Computed values

| Formula | Symmetry | Functional | Result |
|---|---|---|---|
| VHgCsCl6 | C2 | r2SCAN+U+rVV10 | net spin moment 0.00 Bohr magnetons per atom |
| Cu7PS6 | P213 | r2SCAN meta-GGA | mean net atomic charge of Cu from Bader analysis 0.48 e; mean net atomic charge of P from Bader analysis 1.40 e; mean net atomic charge of S from Bader analysis -0.80 e |
| InYSeS | P-6m2 | HSE06 hybrid DFT | calculated lowest direct bandgap 2.36 eV; calculated band gap including spin-orbit coupling 1.16 eV |
| In5Rh4Ni | P4/mmm | r2SCAN meta-GGA | ω_p 4.50 eV; root mean square (RMS) electron velocity on the Fermi surface 5.86 ×10⁵ m/s; electrical resistivity times electron MFP 16.0 ×10⁻¹⁶ Ω m²; lowest plasma frequency ω_p 4.45 eV; largest principal value of ω_p 4.52 eV; resistivity scaling figure of merit ρλ for the best axis 15.9 ×10⁻¹⁶ Ω m² |